DFT results

Crystal	Space group	Case	Theory	Remark	Result
In₃Ga₂N₅	Cm	point defect Al_In (site 1 of 3), 1-in-9 replacement	DFT (PBEsol)	-	lattice parameter along the a axis 11.17 Å; unit-cell edge length b 3.346 Å; c 8.222 Å; mean distance between the dopant and its 4 nearest neighbours 1.918 Å; change in average atomic volume -2.590 %
Nb4SeSTe6	-	sheet	DFT (PBEsol)	-	theoretical E_g 0.00 eV
WN(101̄0)	P6₃mc	slab thickness = 7.6 Å	DFT (PBE)	-	surface energy 1.31 J/m^2
TaVN	P4/nmm	(100) surface, 6.1 Å film	DFT (r2SCAN)	-	magnetization M 0.32 μB/atom
YTaC2	R-3m	(10-10) surface, 3.8 Å film	DFT (LDA)	-	mean nearest-neighbour distance 1.946 Å; film thickness (nucleus to nucleus) 3.396 Å; minimum interatomic distance 1.574 Å
ZrN	P63/mmc	-	MACE-MPA-0 (machine-learned potential)	-	elastic tensor component C44 107.5 GPa
InAlPSb(112̄0)	P3m1	slab thickness = 8.5 Å	hybrid DFT (HSE06)	-	E_vac − E_CBM 3.52 eV
HfNbC₂(101̄0)	R3̄m	slab thickness = 4.6 Å	DFT (PBEsol)	-	density of states N(E) averaged over approximately E_F ± 0.2 eV 0.578 states/eV per atom
GaAl₂PAs₂(100)	Imm2	slab thickness = 8.0 Å	LAK	doubtful: it includes the strain energy of another functional's geometry	surface energy 0.87 J/m^2
Y2ScIn3AlGaN8	Cm	-	DFT (r2SCAN)	-	theoretical E_g 1.75 eV
Ga4AsBi3	Amm2	Se substituting for As, 1 in 4	revPBE	-	density of states N(E) averaged over approximately E_F ± 0.4 eV 0.154 states/eV per atom
cristobalite-type GeO₂(001)	P4₁2₁2	slab thickness = 9.0 Å	DFT (PBEsol)	-	E_vac − E_CBM 5.90 eV
CsCl-type AgCd(110)	-	slab thickness = 11.7 Å	DFT (r2SCAN)	-	surface energy 0.81 J/m^2
HfSi₂(100)	Fddd	slab thickness = 5.0 Å	DFT (PBE)	doubtful: it includes the strain energy of another functional's geometry	surface energy 1.82 J/m^2
Al2Cu	P-3m1	(10-10) surface, 14.7 Å film	PBEsol+D3	doubtful: it includes the strain energy of another functional's geometry	surface energy 1.61 J/m^2
cubic InN(110)	-	slab thickness = 7.1 Å	DFT (LDA)	-	valence band maximum below the vacuum level 5.61 eV